Q: What does rev-vdW-DF2 give for H(ads) on Rh(111) precovered with acac (C5H7O2) at 2.5 ligands/nm² (1.57 nm² cell, acac: acetylacetonate) (remark: this method missed its lab check on clean surfaces; the clean surface's cell may differ in width)?
A: The coverage-induced change in adsorption energy from the clean surface (positive if weaker) is 0.20 eV.

Q: What does B3LYP-D4/C-PCM give for the second transition state in the aqueous oxidation of the Si-P bond of SiH2(OH)-PH2 (a cluster model of phosphorus-doped silicon) by peracetic acid (3 further explicit waters, etchant at 1 mol/L, multistep oxidation; at this point: Si-O forms)?
A: The length of the Si–P bond to the leaving group is 2.296 Å, the abs(ν_imag) is 49 cm-1, the d(Si–O) of the forming bond is 2.828 Å and the angle between the incoming and leaving groups at the reaction center is 76 °.

Q: What does r²SCAN+rVV10 give for a freestanding (011)-oriented monoclinic Hf0.5Zr0.5O2 (P21/c) thin film with a thickness of 8 cation layers (alternating planes of hafnium and zirconium, 2 by 1 cell, pristine surfaces) (remark: the same calculation in HSE06 missed its lab check; the k-mesh can miss a band edge)?
A: The IP (bulk VBM, average of both sides) is 6.31 eV.

Q: What does PBE0-D3(BJ)//ωB97X-D3(BJ) give for F atom elimination from C3F6 upon gas-phase electron capture to leave the CF3CCF2⁻ anion (parent molecule: hexafluoropropene) (remark: not checked against measurements)?
A: The Eth (thermochemical, 0 K) is 2.20 eV.

Task: estimate the DFT-HSE06 result for a substitutional carbon impurity at the oxygen site in corundum (alumina) (charge +1, spin 1/2, about C1 symmetry, nucleus: Al with 6 O at 1.83 to 1.97 Å, 2.92 Å from the atom with the most spin) (remark: this charge is never the stable one; the isotropic part lacks core polarization).
Answer: a_iso(²⁷Al) 15.7 MHz and axial part b of the aluminum-27 hyperfine interaction (A∥ = A_iso + 2b) 1.55 MHz

Task: estimate the r²SCAN+rVV10 result for a gain peak (mostly the antisymmetric deformation of CH3 bonded to C) in the infrared difference spectrum (after less before, reacting groups only, field normal to the surface, 20 cm-1 line width) of the step O-H* + Si(nPr)(OMe)3 → O-Si(nPr)(OMe)2* + MeOH on α-cristobalite SiO2(101) with 4.9 single silanols per nm² (1.6 nm² cell) (remark: such values missed their lab check in r2SCAN+rVV10; the product may have lower forms).
Answer: vibrational frequency in the harmonic approximation 1489 cm-1

Q: What does PBE0-D3(BJ) give for the gas-phase reaction SiH3(NEt2) + NH3 → SiH2(NH2)(NEt2) + H2?
A: The magnitude of the imaginary frequency at the transition state is 1362 cm-1, the RTS(N-H) for bond breaking is 1.220 Å, the RTS(Si-H) for bond breaking is 1.873 Å, the H···H separation in the TS geometry for the nascent bond is 1.122 Å and the r‡(Si···N), forming is 1.880 Å.

Q: What does r²SCAN + spin-orbit coupling + a Boltzmann size-effect model give for B2 ScAg [Pm-3m] (averaged over orientations, single crystal with fully diffuse surfaces) (remark: not checked against measurements; its bulk resistivity comes from a calculation that missed its lab check)?
A: The 295 K resistivity of a 5 nm-thick film is 30.4 uOhm cm, the 295 K resistivity of a 10 nm-thick film is 25.0 uOhm cm, the 295 K resistivity of a 20 nm-thick film is 22.4 uOhm cm and the 295 K resistivity of a 50 nm-thick film is 21.0 uOhm cm.

Task: estimate the DFT-r2SCAN result for the (41-51) twin boundary of HCP Ru (remark: this method missed its lab check).
Answer: specific grain boundary energy 2.239 J/m^2 and excess volume per unit area 0.33 Å

Q: What does scalar-relativistic MP2 give for a pair of neutral He and La atoms in vacuum (lowest-energy state found, with respect to the isolated atoms) (remark: not checked against measurements)?
A: The V(r = 0.35 Å) is 672.2 eV, the V(r = 0.4 Å) is 487.9 eV, the V(r = 0.45 Å) is 365.8 eV, the V(r = 0.5 Å) is 280.2 eV, the V(r = 0.6 Å) is 169.5 eV and the V(r = 0.7 Å) is 104.8 eV.

Task: estimate the scalar-relativistic PBE0 result for a pair of neutral Ar and Lu atoms in vacuum (lowest-energy state found, with respect to the isolated atoms) (remark: not checked against measurements).
Answer: V(r = 0.3 Å) 7445.7 eV, V(r = 0.35 Å) 4965.6 eV, V(r = 0.4 Å) 3432.8 eV, V(r = 0.45 Å) 2413.2 eV, V(r = 0.5 Å) 1722.3 eV and V(r = 0.6 Å) 937.3 eV

Q: What does HSE06 on r²SCAN geometries give for a Ga atom (neighbours O at 1.89, 1.89, 1.98 and 2.09 Å; H at 1.60 Å; nearest metal Ga at 2.85 Å; 1.6 Å from the defect) at an O vacancy holding one H (charge -1; as H on metal; the missing O was bonded to 3 Ga; nearest metals Ga at 1.7 Å, Ga at 1.8 Å, Ga at 2.5 Å, Ga at 3.0 Å and Ga at 3.7 Å) in Ga2O3 with an amorphous structure (remark: such values missed their lab check; a learned potential made the glass; metals trap two of the electrons, and in HSE06 such forms are almost never as stable as charge +1)?
A: The ⁷¹Ga quadrupole coupling constant (C_Q) is -16.4 MHz and the quadrupolar asymmetry is 0.70.

Task: estimate the PBEsol (partly with r²SCAN force constants) + T-matrix and Boltzmann transport result for interstitial hydrogen in rhombohedral ZnInGaO4 (indium gallium zinc oxide) [R3m, #160] (ordered approximant, 1e20 defects/cc, each with charge +1, excl. free-carrier scattering, directional avg.) (remark: the same calculation in r2SCAN missed its lab check on dopants that give free carriers; the defect's scattering is probably a little low; the real, disordered material conducts heat much less well; probably a little high, from the phonon mesh; rough, as an atom is too loosely held to be harmonic).
Answer: decrease in the lattice contribution to the thermal conductivity at 300 K 28 % and 1/κ_defective − 1/κ_pristine at 300 K 16 m K/kW

Task: estimate the ωB97M-V/C-PCM//B3LYP-D4 result for the Ge–O bond-breaking reaction GeF3-OSiH3 + F⁻ in water (SiGe oxide cluster model) (with 3 extra explicit water molecules and 1 M etchant, via an associative route) (remark: this method missed its lab check).
Answer: ΔG‡ of TS4 (Ge–O bond scission) measured from the separated reactants at 25 °C -54.8 kJ/mol and free energy of the product complex with respect to the isolated reactants at 25 °C -80.4 kJ/mol

Q: What does ωB97M-V/SMD//B3LYP-D4 give for the first intermediate in the aqueous cleavage of the Si-O bond of Si(OH)3-OGa(OH)2(H2O) (a cluster model of a silicate of Ga) by water (helped by H3PO4) (3 further explicit waters, etchant at 1 mol/L, associative path; at this point: adduct)?
A: The Si(central)–O(leaving) Wiberg index is 0.72, the charge of the central Si in Knizia's intrinsic atomic orbital scheme is 1.88 e and the IAO charge q(O) of the leaving atom is -0.99 e.

Task: estimate the TASK result for δ-AuSn (remark: not checked against measurements).
Answer: product of bulk resistivity and electron mean free path for current along a, with constant mean free path 10.6 ×10⁻¹⁶ Ω m², (ρ₀λ)_c, constant mean free path 12.3 ×10⁻¹⁶ Ω m² and directionally averaged resistivity–mean free path product, constant-λ approximation 11.1 ×10⁻¹⁶ Ω m²